First-principles data

Task: estimate the r2SCAN+rVV10 result for substitutional defect Sn_Te in an unsupported 2H-MoTe$_2$ sheet one monolayer thick (remark: not checked against measurements).
Answer: formation energy when neutral (from α-Sn and solid Te) 2.16 eV